Calculated properties

Crystal & Space group & Theory & net magnetization [μ_B/atom] \\
\hline
orthorhombic Ag1 Mg2 Sr1 & Cmcm & DFT-PBE & 0.0 \\